DFT results

Formula	Space group	System	Method	Remark	Result
trigonal Pt$_{3}$Zr$_{2}$Se$_{10}$	P-3m1	antimony dopant on a selenium site ($\mathrm{Sb_{Se}}$) (site 4 of 5), 1 in every 30 substituted	r2SCAN+rVV10	-	electronic density of states near the Fermi level (within about 0.4 eV) 0.174 states/eV per atom
trigonal Al$_{3}$AgY$_{3}$Ge$_{2}$	P31m	neutral yttrium-site vacancy ($\mathrm{V_{Y}}$), 27 atoms per supercell	r²SCAN	-	electronic density of states near the Fermi level (within about 0.4 eV) 0.396 states/eV per atom
tetragonal SnNi$_{2}$Zr$_{2}$	P4$_{2}$/mnm	-	HSEsol	-	calculated E$_{g}$ 0.00 eV
Pd8AgGa2	C2/m	(110) surface, 3.8 Å film	r2SCAN+SOC	doubtful: it includes the strain energy of another functional's geometry	specific surface energy 1.59 J/m²